First-principles data

Calculations on a H<sub>i</sub>-Ti<sub>Hf</sub> pair in HfZrO<sub>4</sub> in Pc, no. 7 (polar orthorhombic phase, Hf and Zr in alternate (001) planes, charge -3, spin 1, about C1 symmetry, nucleus: Zr with 7 O at 2.07 to 2.34 Å, 3.4 Å from the atom with the most spin) with r²SCAN on HSE06 geometries yield a Voronoi atomic spin population ρ of 0.030 electrons. Calculations on a Ta<sub>Hf</sub>-Al<sub>Hf</sub> pair in orthorhombic HfO<sub>2</sub> in Pca2<sub>1</sub>, no. 29 (charge +1, spin 1/2, about C1 symmetry, nucleus: Hf with 7 O at 2.01 to 2.33 Å, 2.33 Å from the atom with the most spin) with r²SCAN on HSE06 geometries (remark: the electron may be partly the host's own) yield a Voronoi atomic spin population ρ of -0.007 electrons. Calculations on a V<sub>Si</sub>-S<sub>C</sub> pair in 4H-SiC in P6<sub>3</sub>mc, no. 186 (4H polytype, charge -1, spin 1/2, on the hexagonal site of C and the quasi-cubic site of Si, about C1 symmetry, nucleus: Si with 4 C at 1.84 to 1.89 Å, 1.84 Å from the atom with the most spin) with HSE06 hybrid DFT yield a Voronoi atomic spin population ρ of 0.008 electrons, a site-projected net spin of s character (PAW sphere) of -0.004 electrons, a l = 1 component of the spin population in the atom's PAW sphere of -0.009 electrons and a d-orbital spin population in the atom's PAW sphere of 0.011 electrons. Calculations on Ge<sub>La</sub> in hexagonal La<sub>2</sub>O<sub>3</sub> in P-3m1, no. 164 (charge -2, spin 1/2, about C1 symmetry, nucleus: La with 7 O at 2.34 to 2.88 Å and 1 Ge at 3.25 Å, 3.25 Å from the atom with the most spin) with r²SCAN on HSE06 geometries (remark: this charge is never the stable one) yield a Voronoi atomic spin population ρ of 0.015 electrons. Calculations on P on Ga's site in zinc-blende GaP in F-43m (charge +1, spin 1/2, about C3v symmetry, nucleus: P with 1 P at 2.25 Å and 3 Ga at 2.39 to 2.43 Å, 3.92 Å from the atom with the most spin, mean of 3 alike) with HSE06 hybrid DFT yield a Voronoi atomic spin population ρ of 0.059 electrons, a site-projected net spin of s character (PAW sphere) of 0.002 electrons, a l = 1 component of the spin population in the atom's PAW sphere of 0.023 electrons and a d-orbital spin population in the atom's PAW sphere of 0.003 electrons. With HSE06 hybrid DFT, we obtain for Cr<sub>Sn</sub> in rutile SnO<sub>2</sub> (charge +2, spin 1, about C2v symmetry, nucleus: Sn with 6 O at 2.05 to 2.16 Å, 3.73 Å from the atom with the most spin, mean of 4 alike) a Voronoi atomic spin population ρ of 0.002 electrons, a site-projected net spin of s character (PAW sphere) of 0.001 electrons and a l = 1 component of the spin population in the atom's PAW sphere of 0.001 electrons. With r²SCAN on HSE06 geometries, we obtain for a V<sub>Al</sub>-N<sub>O</sub> pair in θ-Al<sub>2</sub>O<sub>3</sub> in C2/m, no. 12 (charge -1, spin 1/2, on the Al site with 4 O at a mean 1.77 Å and the O site with 3 Al at a mean 1.79 Å, about C1 symmetry, nucleus: Al with 5 O at 1.82 to 1.97 Å and 1 N at 2.02 Å, part of the defect, 2.02 Å from the atom with the most spin) (remark: this charge is never the stable one) a Voronoi atomic spin population ρ of -0.001 electrons. Calculations on Hf on Si's site next to a vacancy of N in beta-Si3N4 in P63/m (charge 0, spin 1/2, on the N site with 3 Si at a mean 1.73 Å, about Cs symmetry, nucleus: Hf with 4 N at 2.01 to 2.74 Å, part of the defect and with the most spin) with r²SCAN on HSE06 geometries yield a Voronoi atomic spin population ρ of 0.266 electrons. With DD-PBE0 on HSE06 geometries, we obtain for a Cu<sub>i</sub>-C<sub>O</sub> pair in alpha-quartz SiO<sub>2</sub> (charge +2, spin 1/2, about C1 symmetry, nucleus: Si with 3 O at 1.59 to 1.60 Å and 1 C at 1.85 Å, 1.85 Å from the atom with the most spin) (remark: may be spin-contaminated) a Voronoi atomic spin population ρ of 0.016 electrons. With DD-PBE0 on HSE06 geometries, we obtain for a N<sub>i</sub>-Sc<sub>Ga</sub> pair in GaN (charge +2, spin 1/2, about Cs symmetry, nucleus: Ga with 4 N at 1.92 to 1.97 Å, 4.68 Å from the atom with the most spin, mean of 2 alike) a Voronoi atomic spin population ρ of 0.002 electrons. Calculations on Mo on Ti's site in rutile TiO2 in P42/mnm (charge 0, spin 1, about C2h symmetry, nucleus: Ti with 6 O at 1.93 to 1.98 Å, 3.58 Å from the atom with the most spin, mean of 2 alike) with PBEsol on HSE06 geometries yield a Voronoi atomic spin population ρ of 0.045 electrons. Calculations on a N<sub>O</sub>-Mo<sub>In</sub> pair in c-In<sub>2</sub>O<sub>3</sub> (charge +1, spin 1/2, on the In site with 6 O at a mean 2.19 Å, about C1 symmetry, nucleus: Mo with 1 N at 1.76 Å and 5 O at 1.99 to 2.21 Å, part of the defect and with the most spin) with r²SCAN on HSE06 geometries yield a Voronoi atomic spin population ρ of 0.858 electrons. Calculations on Sn on Ga's site next to a vacancy of Ga in zinc-blende GaAs in F-43m (charge -1, spin 1/2, about C1 symmetry, nucleus: As with 3 Ga at 2.45 to 2.46 Å, with the most spin) with DD-PBE0 on HSE06 geometries (remark: probably depends on the cell's size; sensitive to the k-mesh) yield a Voronoi atomic spin population ρ of 0.362 electrons. Calculations on Ca<sub>i</sub> in Si (charge 0, spin 1, about C3v symmetry, nucleus: Si with 4 Si at 2.34 to 2.49 Å and 1 Ca at 2.82 Å, 2.82 Å from the atom with the most spin, mean of 3 alike) with PBEsol on HSE06 geometries (remark: probably depends on the cell's size) yield a Voronoi atomic spin population ρ of 0.044 electrons. Calculations on In on Ge's site next to S on Ge's site in diamond-cubic Ge in Fd-3m (at the measured lattice, charge 0, spin 1/2, about C3v symmetry, nucleus: Ge with 4 Ge at 2.45 to 2.46 Å, 9.8 Å from the atom with the most spin, mean of 3 alike) with r²SCAN on HSE06 geometries (remark: the cell is far too small for this state; sensitive to the k-mesh) yield a Voronoi atomic spin population ρ of 0.004 electrons. Calculations on Au<sub>Al</sub> in AlN (charge +1, spin 3/2, about C3v symmetry, nucleus: Al with 4 N at 1.87 to 1.89 Å, 3.17 Å from the atom with the most spin, mean of 6 alike) with DD-PBE0 on HSE06 geometries yield a Voronoi atomic spin population ρ of 0.006 electrons. With r²SCAN on HSE06 geometries, we obtain for a Si<sub>C</sub>-Mg<sub>C</sub> pair in cubic diamond (C) (charge +1, spin 1/2, about Cs symmetry, nucleus: C with 3 C at 1.47 to 1.62 Å and 1 Mg at 1.85 Å, with the most spin) (remark: probably depends on the cell's size) a Voronoi atomic spin population ρ of 0.199 electrons. With r²SCAN on HSE06 geometries, we obtain for a vanadium substitutional on Hf in zircon-type HfSiO<sub>4</sub> (charge -2, spin 3/2, about C2v symmetry, nucleus: V with 6 O at 2.12 to 2.22 Å, part of the defect and with the most spin) a Voronoi atomic spin population ρ of 2.704 electrons. Calculations on a H<sub>i</sub>-Ga<sub>Si</sub> pair in zinc-blende SiGe in F-43m, no. 216 (an ordered alloy, charge -1, spin 1/2, about Cs symmetry, nucleus: Ge with 4 Si at 2.39 to 2.40 Å, 5.8 Å from the atom with the most spin, mean of 2 alike) with r²SCAN on HSE06 geometries (remark: this charge is never the stable one; probably depends on the cell's size) yield a Voronoi atomic spin population ρ of 0.010 electrons. Calculations on a Li<sub>Ga</sub>-F<sub>O</sub> pair in β-Ga<sub>2</sub>O<sub>3</sub> in C2/m, no. 12 (charge +1, spin 1, on the Ga site with 4 O at a mean 1.84 Å and the O site with 3 Ga at a mean 1.91 Å, about Cs symmetry, nucleus: Ga with 4 O at 1.82 to 1.89 Å, 1.89 Å from the atom with the most spin, mean of 2 alike) with HSE06 hybrid DFT yield a Voronoi atomic spin population ρ of -0.006 electrons, a site-projected net spin of s character (PAW sphere) of -0.005 electrons, a l = 1 component of the spin population in the atom's PAW sphere of -0.010 electrons and a d-orbital spin population in the atom's PAW sphere of 0.004 electrons. With DD-PBE0 on HSE06 geometries, we obtain for Zn on Y's site in cubic Y2O3 in Ia-3 (charge 0, spin 1/2, on the Y site with 6 O at a mean 2.28 Å, about C1 symmetry, nucleus: Y with 6 O at 2.22 to 2.33 Å, 2.33 Å from the atom with the most spin) (remark: a lower, rearranged state exists) a Voronoi atomic spin population ρ of -0.007 electrons. Calculations on an Y<sub>Zr</sub>-Cl<sub>O</sub> pair in monoclinic ZrO<sub>2</sub> (charge -1, spin 1/2, on the O site with 3 Zr at a mean 2.09 Å, about C1 symmetry, nucleus: Y with 6 O at 2.16 to 2.35 Å and 1 Cl at 2.67 Å, part of the defect, 3.65 Å from the atom with the most spin) with DD-PBE0 on HSE06 geometries yield a Voronoi atomic spin population ρ of 0.002 electrons.